Computed values

The 12 Zn atoms in amorphous In-Zn oxide (In:Zn = 5:1) (defect-free, quenched sample 4) was studied in r²SCAN (remark: not checked against measurements; a learned potential made the glass), where its standard deviation over atoms of the initial-state Zn 1s shift equals 0.33 eV, its lowest initial-state Zn 1s binding-energy shift (relative to their mean) equals -0.45 eV and its highest initial-state Zn 1s binding-energy shift (relative to their mean) equals 0.53 eV.

Within r²SCAN, the 18 Zn atoms in amorphous In-Ga-Zn oxide (In:Ga:Zn = 1:2:1) (defect-free, quenched sample 5) (remark: not checked against measurements; a learned potential made the glass) is found to have a standard deviation over atoms of the initial-state Zn 1s shift of 0.38 eV, a lowest initial-state Zn 1s binding-energy shift (relative to their mean) of -0.66 eV and a highest initial-state Zn 1s binding-energy shift (relative to their mean) of 0.60 eV.